| crystal | case | theory | remark | result |
|---|---|---|---|---|
| wurtzite Al0.67Sc0.33N with 8.33% Y on the cation sublattice | (0001) film, equibiaxial strain +3%, one SQS realization (Al28Sc16Y4N48), single polarization domain | PBEsol | not checked against measurements; functionals disagree widely | piezoelectric constant e33 4.31 C/m² |
| ferroelectric orthorhombic (Pca2_1) ZrO2 with 1.56% uncompensated oxygen vacancies (per O site) | Zr32O63 supercell, 0% biaxial strain in the (001) film plane, monodomain, long axis in direction 1 and fluorite-referenced polarization in direction 3 | LDA | not checked against measurements | piezoelectric constant e33 -1.99 C/m²; piezoelectric constant e31 -1.14 C/m²; piezoelectric constant e32 -1.70 C/m²; piezoelectric constant e15 -0.17 C/m²; piezoelectric constant e24 0.76 C/m² |
| polar orthorhombic (Pca21) HfO2 with Y on 6.25% of the cation sites and Ta on 6.25% of the cation sites | stress-free, one quasi-random Hf28Y2Ta2O64 cell, single domain, axis 1 the long one and 3 along the polarization as counted from fluorite | LDA | not checked against measurements | piezoelectric constant e33 -1.50 C/m²; piezoelectric constant e31 -1.30 C/m²; piezoelectric constant e32 -1.35 C/m²; piezoelectric constant e15 -0.15 C/m²; piezoelectric constant e24 0.74 C/m² |
| polar Pca2₁ phase of HfO2 with 3.12 cat.% Ba and compensating vacancies on 1.56% of O sites | coherently strained (001) film, +2% biaxial, disorder represented by one Hf31BaO63 quasirandom cell, single ferroelectric domain, 1-axis long, 3-axis parallel to the fluorite-referenced polarization | LDA | not checked against measurements | piezoelectric constant e33 -2.03 C/m²; piezoelectric constant e31 -2.33 C/m²; piezoelectric constant e32 -1.81 C/m²; piezoelectric constant e15 -0.47 C/m²; piezoelectric constant e24 0.45 C/m² |